DFT results

Within PBEsol ΔSCF on r2SCAN+rVV10 geometries, a surface W atom (bonded to 10 W, and to C of the adsorbate; level with the adsorbate-free surface's top heavy atom) beside intact adsorbed CO2 on W(110) (clean surface) (0.88 nm⁻² coverage) (remark: its lab check passed, but had no case like this; at best metastable, as a reacted form is lower) is found to have a W 4f7/2 BE (vs. EF, one-point calibration to experiment) of 31.06 eV and a W 4f7/2 relative binding energy (substrate line set to zero) of -0.33 eV.